Compound & System & Functional & Remark & BE(Ir 4f7/2) relative to the Fermi edge with single-line experimental calibration [eV] & Ir 4f7/2 BE shift from the substrate signal [eV] \\
\hline
adsorbate-free Ir (111) facet & surface Ir atom (bonded to 9 Ir, and to C of the adsorbate; 0.1 Å above the adsorbate-free surface's top heavy atom) beside intact adsorbed CF3, adsorbed at an areal density of 0.98/nm² & PBEsol ΔSCF on r2SCAN+rVV10 geometries & its lab check passed, but had no case like this & 60.57 & -0.24 \\